Calculated properties

At the LMBJ level, In6Te2SeS12 (space group I4/m) shows a computed electronic band gap of 2.2 eV.
According to HSEsol+SOC, the (100) surface of Ag2In3Sn2 (space group C2/m) (8.3 Å film) has a computed electronic band gap of 0.0 eV.
According to HSE06, a 2D form of CaSn<sub>2</sub>Br<sub>6</sub> (space group C2/m, monoclinic) (1-layer-thick film) has a computed electronic band gap of 3.5 eV.
Experimentally, bulk Mo0.8W0.2Se2 (alloy, P63/mmc) has a smallest direct gap of 1.55 eV (single crystal, 300 K, A exciton transition energy, exciton binding not added, piezoreflectance). According to HSE06+D3(BJ), a 2D form of WMo<sub>4</sub>Se<sub>10</sub> (space group Cm, monoclinic) (2 ML) has a computed electronic band gap of 1.7 eV.
According to SCAN+rVV10, K4InCl5 (space group I4/m) has a computed electronic band gap of 3.7 eV.
At the r2SCAN level, a (010)-oriented surface of Tl<sub>2</sub>ZrSe<sub>3</sub> (space group P2<sub>1</sub>/m, monoclinic) (d<sub>slab</sub> = 8.0 Å) shows a computed electronic band gap of 2.1 eV.
At the HSE06 level, a (11-20)-oriented surface of Sc<sub>2</sub>O (space group P-3m1, trigonal) (d<sub>slab</sub> = 8.0 Å) shows a computed electronic band gap of 0.0 eV.
According to LDA+U, a (0001)-oriented surface of AmCl<sub>3</sub> (americium trichloride) (space group P6<sub>3</sub>/m, hexagonal) (d<sub>slab</sub> = 8.2 Å) has a computed electronic band gap of 1.3 eV.